Simulation summary

r2SCAN+rVV10 run on Zr0.762Mo0.238S2 in No. 164, random solid solution finished: E_f = -1.50 eV atom⁻¹
r2SCAN+rVV10 run on TaP2Se6 in No. 146 finished: E_f = -0.32 eV atom⁻¹
r2SCAN+U run on Fe0.5Al0.5F3 in No. 167, random solid solution finished: E_f = -3.25 eV atom⁻¹
r2SCAN+rVV10 run on Ca3HgCl8 in No. 166 finished: E_f = -2.28 eV atom⁻¹
DFT-r2SCAN run on Sr0.25Ba0.75WO4 in No. 88, random solid solution finished: E_f = -2.87 eV atom⁻¹
r2SCAN+rVV10 run on Pb0.756Ge0.244Se in No. 225, random solid solution (remark: The cell didn't keep the structure that is given, since the atoms of one kind of site moved 0.10 Å together, so its values are those of a distorted form) finished: E_f = -0.53 eV atom⁻¹
DFT-r2SCAN run on hexagonal lanthanum trihydroxide finished: E_f = -2.09 eV atom⁻¹ [experiment: formation enthalpy -1408.7 kJ/mol (298 K)]
DFT-r2SCAN run on Ga3BN4 in No. 8 finished: E_f = -0.56 eV atom⁻¹